Computed values

* K3NaNb4O8F8 (P21/m): r2SCANh volume per atom 14.9 Å³/atom
* Bi2NiO6 (Pbcn): r2SCAN+U volume per atom 12.3 Å³/atom
* NdSmO3 (R-3): HSE06+D3 volume per atom 15.8 Å³/atom
* PtSnS (Pca2_1): r2SCAN volume per atom 19.5 Å³/atom
* Y3BiSb2 (Immm): r2SCAN volume per atom 30.5 Å³/atom
* Na16In4SnTe12 (I23): HSE06 volume per atom 31.1 Å³/atom
* NaLiTlBi (P4/nmm): r2SCAN volume per atom 25.5 Å³/atom
* Tm3YO6 (Ia-3): HSE06 volume per atom 14.2 Å³/atom
* OsTe3 (Pnnm): r2SCAN+rVV10 volume per atom 25.9 Å³/atom
* Sc3Zr4Tc16Zn (P3m1): r2SCAN volume per atom 16.6 Å³/atom
* SrHf(BO3)2 (R-3): r2SCAN volume per atom 12.1 Å³/atom
* CaZrSb (P4/nmm): r2SCAN volume per atom 26.8 Å³/atom
* Sn4Si2Se3S5 (P1): r2SCAN+rVV10 volume per atom 25.4 Å³/atom
* ScTi2B2N2 (R-3m): r2SCAN volume per atom 9.6 Å³/atom
* TlBiSe2 (P63/mmc): r2SCAN+rVV10 volume per atom 29.5 Å³/atom
* BiRh3O6 (C2/m): r2SCAN volume per atom 13.2 Å³/atom